At the vdW-DF2 level, W2MoTa (space group Fm-3m, no. 225) shows a density of states within about 0.2 eV of the Fermi energy of 0.451 states/eV per atom, a G_Hill of 100.9 GPa, a Young's modulus E in the Hill approximation of 264.8 GPa, an elastic stiffness constant C11 of 390.5 GPa, an elastic stiffness constant C12 of 157.2 GPa and an elastic stiffness constant C44 of 91.58 GPa.